DFT results

According to r2SCAN, a neutral Ir antisite on the As site in cubic IrAsTe [P2_13] (48-atom cell, from the pure elements) has a formation enthalpy of 2.81 eV. According to DSH, trigonal In2Ga2S3Te [P3m1] has a calculated largest spacing between adjacent energy levels near the Fermi level of 1.495 eV and a calculated energy of the lowest unoccupied state relative to the highest occupied state of 1.495 eV. According to TM, monoclinic Mo2PtPd6 [C2/m] has a density of states N(E) averaged over approximately EF ± 0.2 eV of 0.950 states/eV per atom. According to HISS+SOC, a tetragonal Ba2Se3(110) slab [I4_1md] (12.8 Å film) has a CBM depth below vacuum of 3.07 eV. At the PBEsol level, an orthorhombic Cd3S2Te(100) slab [Imm2] (4.3 Å film) shows a surface energy per unit area of 0.29 J m⁻². At the PBEsol level, a rhombohedral Ta5W2(0001) slab [R-3m] (6.5 Å film) shows a vacuum work function of 3.75 eV. At the LDA level, the (11-20) surface of La2SbSe [R-3m] (11.1 Å film) (remark: doubtful: it includes the strain energy of another functional's geometry) shows a surface energy per unit area of 1.05 J m⁻². At the PBEsol level, a neutral Li self-interstitial in monoclinic Li2NiCuO4 [P2/m] (32-atom cell) shows a density of states N(E) averaged over approximately EF ± 0.4 eV of 0.267 states/eV per atom. According to PET-OMat-S (machine-learned potential), B substituting for Cu in CuCNS [P63mc] (1 in 8) has a substitution energy of 2.23 eV. According to r2SCAN, substitutional Ni on the Co site (14-fold site) in monoclinic Co5Al6 [C2/m] (1 in 15) has a substitution energy of -0.20 eV. According to HSE06, the neutral In vacancy (4-fold site) in monoclinic In4SnO8 [C2/m] (26-atom cell) has a calculated energy of the lowest unoccupied state relative to the highest occupied state of 1.867 eV, a total magnetic moment per cell of 3 Bohr magnetons and a highest spin magnetic moment among all atomic sites of 0.765 Bohr magnetons. At the EAM (force field) level, trigonal FeCo3Ni2 [P3m1] shows a K0 of 168 GPa.